Computed values

[PBEsol] Cu3Bi (space group P63/mmc): lowest optical-branch frequency at the BZ center (negative for an imaginary mode) = 57.13 cm-1
[PET-MAD-S 1.6+D3(BJ) (machine-learned potential)] Fr3HF2 (space group #164): Voigt–Reuss–Hill shear modulus = 10.42 GPa, E_VRH = 27.01 GPa, second-order elastic constant C11 = 35.16 GPa, second-order elastic constant C12 = 14.64 GPa, second-order elastic constant C13 = 15.99 GPa, second-order elastic constant C33 = 34.76 GPa